Simulation summary

Q: What does r2SCAN give for Ta3GeC (space group No. 63)?
A: The density is 14.35 g/cm³, the energy above competing phases is -3 meV/atom, the cohesive energy is 7.64 eV/atom and the states at Fermi level is 0.36 per eV per atom.

Task: estimate the r2SCAN+rVV10 result for SnAgTm (space group No. 186).
Answer: density 9.67 g/cm³, energy above competing phases -89 meV/atom and states at Fermi level 0.13 per eV per atom

Task: estimate the r2SCAN+U result for SrFe2O9P2 (space group No. 62).
Answer: density 3.83 g/cm³ and energy above competing phases 10 meV/atom

Q: What does PBEsol give for MgBa3Li (space group No. 26)?
A: The density is 3.25 g/cm³, the energy above competing phases is 52 meV/atom and the states at Fermi level is 1.36 per eV per atom.

Q: What does r2SCAN give for Au2SrBa4O8 (space group No. 139)?
A: The density is 7.52 g/cm³, the energy above competing phases is 37 meV/atom and the cohesive energy is 4.71 eV/atom.

Task: estimate the r2SCAN result for Be3Co (space group No. 123).
Answer: density 4.30 g/cm³, energy above competing phases 46 meV/atom, cohesive energy 4.21 eV/atom and states at Fermi level 0.41 per eV per atom

Q: What does r2SCAN+rVV10 give for GaCl2 (space group Pnna) (no spin)?
A: The density is 2.96 g/cm³ and the cohesive energy is 3.11 eV/atom.
As measured, GaCl2 (orthorhombic, Pnna) has a density of 2.74 g/cm³ (298 K).

Task: estimate the r2SCAN result for Y31NbAg32 (space group Im-3m).
Answer: density 6.92 g/cm³, energy above competing phases 24 meV/atom, cohesive energy 3.82 eV/atom and states at Fermi level 0.58 per eV per atom